| compound | symmetry | case | method | remark | net spin on all the Al atoms [electrons] | net spin on all the C atoms [electrons] | net spin on all the Ga atoms [electrons] | net spin on all the O atoms [electrons] |
|---|---|---|---|---|---|---|---|---|
| α-Al2O3 | R-3c | C on Al's site next to Ga on Al's site, charge 0, spin 1/2, about C1 symmetry | DD-PBE0 on HSE06 geometries | this charge is never the stable one | 0.04 | 0.68 | 0.01 | 0.27 |